First-principles data

| formula | space group | theory | result |
|---|---|---|---|
| MoNiPt | Imm2 | r2SCAN meta-GGA | elastic constant (C11) 475 GPa; elastic constant (C12) 216 GPa; elastic constant (C13) 135 GPa; elastic constant (C22) 366 GPa; elastic constant (C23) 239 GPa; elastic constant (C33) 471 GPa |
| NaYbSe2 | R-3m | r2SCAN meta-GGA | shear modulus 23.9 GPa; Young's modulus 59.7 GPa; Poisson ratio 0.25; density 5.86 g/cm³; hydrostatic bulk modulus 39.5 GPa; universal anisotropy index 0.58 |